DFT results

zirconium(IV) oxide (P4<sub>2</sub>/nmc) was studied in r2SCAN meta-GGA, where its total (electronic + ionic) dielectric constant equals 55. Experimentally, ZrO2 (P42/nmc) has a static permittivity of 26 (tetragonal, ceramic, 298 K, at 100 kHz).
Within DFT (PBEsol), Li<sub>2</sub>NaH<sub>3</sub> (P-3m1) (-2% uniaxial strain along [11-20]) is found to have a total (electronic + ionic) dielectric constant of 12.
NbNaO<sub>2</sub> (P6<sub>3</sub>/mmc) was studied in DFT (PBEsol), where its total (electronic + ionic) dielectric constant equals 11.
Within DFT (PBE), fluorite-type SrCl2 (Fm-3m) (+2% biaxial strain in the (001) plane, other dimensions held) is found to have a total (electronic + ionic) dielectric constant of 10. As measured, unstrained SrCl2 (Fm-3m) has a static permittivity of 9.19 (298 K).